Formula, Case, Method, Computed band gap of the thin slab before the reaction step (surface states included) [eV], Highest occupied orbital energy E_HOMO of the unreacted slab (vacuum level at zero) [eV], E_LUMO − E_vac of the slab before reaction [eV], "Computed band gap of the thin slab after the reaction step (surface states included, any gas-phase product removed) [eV]", top of the slab's occupied states referenced to vacuum after the step once any gaseous product has left [eV], Energy of the slab's lowest unoccupied state relative to the vacuum level after reaction and removal of any gas-phase product [eV]
low-cristobalite SiO2(101) carrying 4.9 single (Q³) SiOH groups per 100 Å², "reaction O-H* + Ta(NtBu)(NEtMe)3 → O-Ta(NtBu)(NEtMe)2* + HNEtMe (first ligand exchange), in-plane supercell area of 1.63 nm²", HSE06-D3(BJ)//r²SCAN+rVV10, 7.76, -9.20, -1.44, 5.22, -6.13, -0.91